Calculations on orthorhombic KCuSe (space group #63) with DFT-PBEsol (remark: without LO-TO splitting) yield a highest zone-center phonon of 321 cm⁻¹.

With PET-OMat-S (machine-learned potential), we obtain for monoclinic Sr4GeSeI2 (space group #10) (using the Sr4GeTeI2 cell parameters) (remark: without LO-TO splitting) a highest zone-center phonon of 155 cm⁻¹.

With optB86b-vdW, we obtain for tetragonal NbPt2 (space group #139) (remark: without LO-TO splitting) a highest zone-center phonon of 174 cm⁻¹.

With PET-OMat-S (machine-learned potential), we obtain for orthorhombic V2TaSn (space group #63) (-0.75% equibiaxial strain in (001)) (remark: without LO-TO splitting) a highest zone-center phonon of 281 cm⁻¹.

With SevenNet-l3i5 (machine-learned potential), we obtain for monoclinic ScSbO4 (space group #12) (remark: without LO-TO splitting) a highest zone-center phonon of 839 cm⁻¹.

With DFT-HSE06, we obtain for hexagonal Sr2Ag2PAs (space group #187) (P = 4 GPa) (remark: without LO-TO splitting) a highest zone-center phonon of 247 cm⁻¹.

Calculations on trigonal SrCdSbH (space group #156) with MACE-MPA-0 (machine-learned potential) (remark: without LO-TO splitting) yield a highest zone-center phonon of 1095 cm⁻¹.

Calculations on tetragonal Sc3AgGa2 (space group #123) with DFT-r2SCAN (remark: without LO-TO splitting) yield a highest zone-center phonon of 228 cm⁻¹.

With DFT-r2SCAN, we obtain for Ag3SnF7 (space group Cm) (at 2 GPa) (remark: without LO-TO splitting) a highest zone-center phonon of 539 cm⁻¹.

Calculations on monoclinic ordered Si0.5Ge0.375Sn0.125 (space group #6) with PET-OMAD-S (machine-learned potential) (remark: without LO-TO splitting) yield a highest zone-center phonon of 462 cm⁻¹.

With DFT-r2SCAN, we obtain for LuAl (space group Pm-3m) (remark: without LO-TO splitting) a highest zone-center phonon of 246 cm⁻¹.

With DFT-r2SCAN, we obtain for GeSi3C4 (space group P-4m2) (remark: without LO-TO splitting) a highest zone-center phonon of 909 cm⁻¹.

Calculations on rhombohedral MgHg3ZnTe5 (space group #160) with DFT-r2SCAN (remark: without LO-TO splitting) yield a highest zone-center phonon of 261 cm⁻¹.

With MACE-MPA-0 (machine-learned potential), we obtain for CsVI3 (space group P63/mmc) (remark: not the ground state; without LO-TO splitting) a highest zone-center phonon of 213 cm⁻¹.

Calculations on rhombohedral Mg2GaBiO6 (space group #146) (-3% equibiaxial strain in (10-10)) with DFT-r2SCAN (remark: without LO-TO splitting) yield a highest zone-center phonon of 678 cm⁻¹.

With DFT-r2SCAN, we obtain for CdMg3S2Te2 (space group Pm) (+1.5% biaxial strain in the (001) plane) (remark: without LO-TO splitting) a highest zone-center phonon of 345 cm⁻¹.